Computed values

According to rev-vdW-DF2, the reaction Ru(tmm)(CO)3* → Ru(CH2C(CH)CH2)(CO)3* + H* on Ru(10-15) precovered with 11.8 H per nm² (1.69 nm² cell, tmm: trimethylenemethane) has a TS C···H distance (bond cleavage) of 1.63 Å, an absolute value of the transition-state imaginary frequency, frozen slab of 799 cm-1, a Bader charge on the adsorbate in the transition state (net) of -1.23 e and a zero-point vibrational energy correction to the forward reaction barrier of -0.15 eV.